Computed values

compound & symmetry & functional & result \\
\hline
GaV3Ta2 & R-3m, rhombohedral & r2SCAN & average volume per atom 14.9 Å3/atom \\
Bi4Te2O9Br2 & P4mm, tetragonal & r2SCAN+rVV10 & Br-site Vzz -0.88 ×10²¹ V/m²; asymmetry parameter of the electric field gradient at Br 0.37; size of the Br NMR quadrupolar coupling CQ 6.59 MHz; max. NQR freq. (Br) 3.37 MHz \\
Sc4CuYS8 & R3m, rhombohedral & r2SCAN & me* 0.74 m₀ \\
La6CN3F2 & C2/m, monoclinic & r2SCAN & wavelength of the dip in reflectivity 480 nm; R at the reflectance dip 12 % \\
Zn2PbCs2S4 & C2/m, monoclinic & r2SCAN+rVV10 & electron effective mass along a direction 9° from [100] 0.22 m₀; electron mass 9° off the ab-plane normal 1.5 m₀; conduction-band effective mass along b 1.5 m₀ \\
Na2Cu2Si4O11·2H2O & P-1, triclinic & r2SCAN & net magnetization 0.00 μB per atom \\
PtCo3Sc2 & R-3m, rhombohedral & r2SCAN & Sc-site μ_spin magnitude (incl. SOC) 0.35 μB; Co-site μ_spin magnitude (incl. SOC) 1.67 μB; spin contribution to the total magnetic moment with SOC 3.41 μB per formula unit \\
Y5PtCu4 & P4/mmm & r2SCAN & ħω_p (intraband, unscreened) 4.83 eV; minimum unscreened ħω_p over polarizations 4.03 eV; energy of the lowest plasmon mode 12.08 eV; −ε1/ε2 at 633 nm 0.59; solar absorptance αs (opaque) 39 %; fraction of daylight transmitted by a 10-nm-thick film 51 % \\